First-principles data

[DD-PBE0 on HSE06 geometries] monoclinic HfO2 [P21/c], Tc on Hf's site, charge -2, spin 1/2, about C1 symmetry: total spin population on the Hf atoms = 0.00 electrons, total spin population on the O atoms = 0.13 electrons, total spin population on the Tc atoms = 0.88 electrons